First-principles data

compound  space group  theory  remark  alloy formation enthalpy from the P4/nmm parent compounds WO₃ and MoO₃ [meV atom⁻¹]
MoWO₆ (molybdenum tungsten oxide)  P4mm, #99  DFT-PBEsol  doubtful: the cell and its end members may not have kept one structure  3.933